{"formula": "Lu2NS", "sg": "P63/mmc", "xc": "r²SCAN", "V/N [Å3/atom]": 16.2}
{"formula": "Ti3NiRh2", "sg": "P4/mmm", "xc": "r²SCAN", "lowest ω_opt(Γ) (< 0 if imaginary) [cm-1]": 52.64}
{"formula": "BaZnGa", "sg": "P63/mmc, hexagonal", "xc": "HSE06", "formation energy per atom [eV atom⁻¹]": -0.31}
{"formula": "YScSb", "sg": "P4/nmm", "xc": "BEEF-vdW", "density of states within about 0.4 eV of the Fermi energy [states/eV per atom]": 0.876}